## MAX-phase Ti2GaN, Bi-on-Ga substitution, site fraction 1/8
HSE03 results
mean density of states in a window of roughly ±0.4 eV centred on E_F: 0.364 states/eV per atom

## MgPd8(100) surface (space group I4/mmm), 8.3 Å slab
PBEsol results
work function φ: 4.8 eV